| compound | case | method | remark | result |
|---|---|---|---|---|
| CHCC* fragmentation step giving CH* + C2* on a RhAl(110) slab with an Al/Rh mixed termination | - | harmonic transition-state theory on RPBE//rev-vdW-DF2 | - | log10 k$_{fwd}$ (s⁻¹) at 200 °C -0.8; log10 k$_{fwd}$ (s⁻¹) at 300 °C 1.6; log10 k$_{fwd}$ (s⁻¹) at 400 °C 3.3; log10 of the site-normalized backward rate constant in s⁻¹ at unit coverages, 300 °C 3.9 |
| reaction Ru(EtCp)* → Ru(cyclo[C(CH2CH3)CCHCHCH])* + H* on Ru(10-15) | - | harmonic transition-state theory on rev-vdW-DF2 | this method missed its lab check on barriers; the barrier may be far too high, as the path may not begin at the reactant's lowest pose | log10 k$_{fwd}$ (s⁻¹) at 200 °C 3.3; log10 k$_{fwd}$ (s⁻¹) at 300 °C 5.1; log10 k$_{fwd}$ (s⁻¹) at 400 °C 6.4; log10 of the site-normalized backward rate constant in s⁻¹ at unit coverages, 300 °C 4.8 |
| the reaction CH2OH* → CH2* + OH* on Rh(211) | - | harmonic transition-state theory on r2SCAN+rVV10//rev-vdW-DF2 | the same calculation in rev-vdW-DF2 missed its lab check on barriers; the slab's lower magnetic state isn't used | log10 k$_{fwd}$ (s⁻¹) at 200 °C 5.2; log10 k$_{fwd}$ (s⁻¹) at 300 °C 6.8; log10 k$_{fwd}$ (s⁻¹) at 400 °C 7.9; log10 of the site-normalized backward rate constant in s⁻¹ at unit coverages, 300 °C -0.6 |
| the reaction MoCp2* + O* → Mo(cyclo[CCHCHCHCH])(Cp)* + OH* on Mo(321) | - | harmonic transition-state theory on RPBE//rev-vdW-DF2 | the barrier may be far too high, as the path may not begin at the reactant's lowest pose | common logarithm of the rate constant of the forward reaction in s⁻¹ per site, at 200 °C and unit coverages -4.6; common logarithm of the rate constant of the forward reaction in s⁻¹ per site, at 300 °C and unit coverages -1.6; common logarithm of the rate constant of the forward reaction in s⁻¹ per site, at 400 °C and unit coverages 0.5; log10 of the site-normalized backward rate constant in s⁻¹ at unit coverages, 300 °C -4.8 |
| *CH$_{3}$CH$_{2}$CH$_{2}$C → *CH$_{2}$CH$_{2}$CH$_{2}$C + *H over Ir(211) | - | harmonic transition-state theory on optB88-vdW//rev-vdW-DF2 | the same calculation in rev-vdW-DF2 missed its lab check on barriers | log10 k$_{fwd}$ (s⁻¹) at 200 °C 9.1; log10 k$_{fwd}$ (s⁻¹) at 300 °C 9.6; log10 k$_{fwd}$ (s⁻¹) at 400 °C 10.0; log10 of the site-normalized backward rate constant in s⁻¹ at unit coverages, 300 °C 4.7 |
| reaction SiH2Br* → SiH2* + Br* on Si-terminated ZrSi2(021) (axes c < a < b) | - | harmonic transition-state theory on rev-vdW-DF2 | this method missed its lab check on barriers | log10 k$_{fwd}$ (s⁻¹) at 200 °C 9.1; log10 k$_{fwd}$ (s⁻¹) at 300 °C 9.8; log10 k$_{fwd}$ (s⁻¹) at 400 °C 10.2; log10 of the site-normalized backward rate constant in s⁻¹ at unit coverages, 300 °C 3.7 |
| reaction Ir(acac)(CO)* → Ir(CO)* + acac* on Si-terminated IrSi(011) (axes b < a < c) | acac: acetylacetonate | harmonic transition-state theory on r2SCAN+rVV10//rev-vdW-DF2 | the same calculation in rev-vdW-DF2 missed its lab check on barriers; the barrier may be far too high, as the path may not begin at the reactant's lowest pose | log10 k$_{fwd}$ (s⁻¹) at 200 °C -5.5; log10 k$_{fwd}$ (s⁻¹) at 300 °C -2.0; log10 k$_{fwd}$ (s⁻¹) at 400 °C 0.5; log10 of the site-normalized backward rate constant in s⁻¹ at unit coverages, 300 °C 0.7 |
| Mo(NH$_{2}$)F$_{6}$* decomposition to Mo(NH$_{2}$)F$_{5}$* + F* over Mo/N-terminated β-Mo$_{2}$N(001) | - | harmonic transition-state theory on optB88-vdW//rev-vdW-DF2 | the same calculation in rev-vdW-DF2 missed its lab check on barriers; the program warned about an electronic state | log10 k$_{fwd}$ (s⁻¹) at 200 °C 12.5; log10 k$_{fwd}$ (s⁻¹) at 300 °C 12.7; log10 k$_{fwd}$ (s⁻¹) at 400 °C 12.8; log10 of the site-normalized backward rate constant in s⁻¹ at unit coverages, 300 °C 3.4 |
| Si$_{2}$H$_{6}$* → 2 SiH$_{3}$* on Si-terminated Mo$_{3}$Si(110) | - | harmonic transition-state theory on RPBE//rev-vdW-DF2 | an adsorbate has partly split; an earlier saddle may be higher | log10 k$_{fwd}$ (s⁻¹) at 200 °C 11.3; log10 k$_{fwd}$ (s⁻¹) at 300 °C 11.6; log10 k$_{fwd}$ (s⁻¹) at 400 °C 11.7 |
| the reaction CH3CH(CH)NC(CH3)NCH(CH2)CH3* → CH3CH(CH)NC(CH3)NCH(CH)CH3* + H* on Co(0001) | - | harmonic transition-state theory on r2SCAN+rVV10//rev-vdW-DF2 | the same calculation in rev-vdW-DF2 missed its lab check on barriers; its magnetic state may differ from rev-vdW-DF2's | log10 k$_{fwd}$ (s⁻¹) at 200 °C 6.4; log10 k$_{fwd}$ (s⁻¹) at 300 °C 7.6; log10 k$_{fwd}$ (s⁻¹) at 400 °C 8.5; log10 of the site-normalized backward rate constant in s⁻¹ at unit coverages, 300 °C 2.8 |
| SiCl$_{2}$I(ads) → SiCl$_{2}$(ads) + I(ads) on hexagonal MoSi$_{2}$(10-11) (Si termination) | - | harmonic transition-state theory on rev-vdW-DF2 | this method missed its lab check on barriers; the surface itself rearranges | log10 k$_{fwd}$ (s⁻¹) at 200 °C 11.7; log10 k$_{fwd}$ (s⁻¹) at 300 °C 11.9; log10 k$_{fwd}$ (s⁻¹) at 400 °C 12.0; log10 of the site-normalized backward rate constant in s⁻¹ at unit coverages, 300 °C 4.7 |
| Co(CH$_{2}$CHCH$_{2}$)* dissociation to Co* + CH$_{2}$CHCH$_{2}$* over Si-terminated CoSi$_{2}$(111) | - | harmonic transition-state theory on RPBE//rev-vdW-DF2 | - | log10 k$_{fwd}$ (s⁻¹) at 200 °C 3.4; log10 k$_{fwd}$ (s⁻¹) at 300 °C 5.1; log10 k$_{fwd}$ (s⁻¹) at 400 °C 6.2; log10 of the site-normalized backward rate constant in s⁻¹ at unit coverages, 300 °C 11.6 |
| dissociation of adsorbed Al(CH$_{3}$)Cl into adsorbed Al(CH$_{3}$) and Cl on the Al/Ir-terminated IrAl(110) surface | - | harmonic transition-state theory on optB88-vdW//rev-vdW-DF2 | the same calculation in rev-vdW-DF2 missed its lab check on barriers | log10 k$_{fwd}$ (s⁻¹) at 200 °C 10.0; log10 k$_{fwd}$ (s⁻¹) at 300 °C 10.5; log10 k$_{fwd}$ (s⁻¹) at 400 °C 10.8; log10 of the site-normalized backward rate constant in s⁻¹ at unit coverages, 300 °C 11.4 |
| SiClOCH(CH$_{3}$)$_{2}$* → SiOCH(CH$_{3}$)$_{2}$* + Cl* on the Si-terminated C54-TiSi$_{2}$(111) surface | - | harmonic transition-state theory on r2SCAN+rVV10//rev-vdW-DF2 | the same calculation in rev-vdW-DF2 missed its lab check on barriers | log10 k$_{fwd}$ (s⁻¹) at 200 °C 5.1; log10 k$_{fwd}$ (s⁻¹) at 300 °C 6.4; log10 k$_{fwd}$ (s⁻¹) at 400 °C 7.3; log10 of the site-normalized backward rate constant in s⁻¹ at unit coverages, 300 °C 9.4 |
| elementary step O$_{2}$* → 2O* on the Cu(111) surface | - | harmonic transition-state theory on r2SCAN+rVV10//rev-vdW-DF2 | the same calculation in rev-vdW-DF2 missed its lab check on barriers | log10 k$_{fwd}$ (s⁻¹) at 200 °C 12.0; log10 k$_{fwd}$ (s⁻¹) at 300 °C 12.2; log10 k$_{fwd}$ (s⁻¹) at 400 °C 12.4; log10 of the site-normalized backward rate constant in s⁻¹ at unit coverages, 300 °C -11.7; log10 of the reaction probability per gas-surface collision at 300 °C 0.0 |
| elementary step Al(CH3)2* + RuF5* → Al(CH3)2F* + RuF4* on Al-terminated RuAl(100) | - | harmonic transition-state theory on rev-vdW-DF2 | this method missed its lab check on barriers; a lower minimum lies just before the saddle | common logarithm of the rate constant of the forward reaction in s⁻¹ per site, at 200 °C and unit coverages 9.6; common logarithm of the rate constant of the forward reaction in s⁻¹ per site, at 300 °C and unit coverages 10.3; common logarithm of the rate constant of the forward reaction in s⁻¹ per site, at 400 °C and unit coverages 10.8 |